Q: What does HISS give for nitrogen vacancy near the Si3N4/GaN(1-100) interface (z = 0.5 Å into GaN, with z = 0 at interface 2, site surrounded by 3 Ga and 1 Si nearest neighbours) (remark: one site in one model; a metastable level in HSE06; includes a wider rearrangement of the stack; not converged with the cell's size; the same calculation in HSE06 missed its lab check)?
A: The energy of the +2/+1 transition level relative to the valence-band edge of GaN is 1.13 eV.

Task: estimate the r²SCAN with half a core hole result for an O atom (neighbours Ga at 1.88 Å (which has 4 O), Ga at 1.90 Å (4 O), Ga at 1.91 Å (4 O); 2.08 Å from the defect) at an O vacancy (charge +2; the missing O was bonded to 3 Ga; nearest metals Ga at 2.0 Å, Ga at 2.1 Å, Ga at 2.2 Å, In at 3.2 Å and Ga at 3.7 Å) in a-In-Ga-O (cation ratio In:Ga = 1:2) (remark: such values missed their lab check; a learned potential made the glass; includes a lasting rearrangement of the glass).
Answer: O K-edge NEXAFS onset shift referenced to the same atom without the defect 0.39 eV and O K-edge absorption centroid shift relative to the same atom without the defect 0.06 eV